r2SCAN+D3(BJ) gives Sc₃In₂GaN₆ (#146) an average electron effective mass of 0.21 mₑ.
DFT (PBEsol) predicts that Al5P2As3 (R3m) has an average electron effective mass of 0.32 mₑ.
DFT-LDA gives Cd2Al4Se7S (R3m) an average electron effective mass of 0.12 mₑ.
rev-vdW-DF2 gives Ge₄S₂TeSe (#8) an average electron effective mass of 0.23 mₑ.
DFT (PBEsol) predicts that NaLi₃Nb₄O₁₂ (#146) has an average electron effective mass of 1.33 mₑ.
DFT (PBE) predicts that LaSeBr (Pnma) has an average electron effective mass of 1.32 mₑ.
PBE+D3(BJ) predicts that a two-dimensional structure of 3R-MoS₂ (#160) (2 monolayers) (remark: doubtful) has an average electron effective mass of 0.49 mₑ.
DFT (PBE) gives InAl₂GaO₆ (#146) an average electron effective mass of 0.29 mₑ.
DFT (PBEsol) gives Zn₂ScInAl₂O₈ (#12) an average electron effective mass of 0.30 mₑ.
DFT-LDA gives HfTi3N4Cl4 (Cmm2) an average electron effective mass of 0.38 mₑ.
DFT (PBE) predicts that half-Heusler LiZnAs has an average electron effective mass of 0.04 mₑ.
GLLB-SC predicts that Hf₂SnGeSi₂N₈ (#6) has an average electron effective mass of 0.38 mₑ.
PBE+D3(BJ) gives a sheet of ZrSSe (P3m1) (1 layer) an average electron effective mass of 0.41 mₑ.
rev-vdW-DF2 predicts that a two-dimensional structure of TlAlBr₄ (#12) (2 monolayers) has an average electron effective mass of 0.57 mₑ.
PBEsol+D3(BJ) predicts that Sn₃S₅Se (#8) (remark: doubtful) has an average electron effective mass of 0.36 mₑ.
rSCAN gives NaTaO₃ (#148) an average electron effective mass of 2.24 mₑ.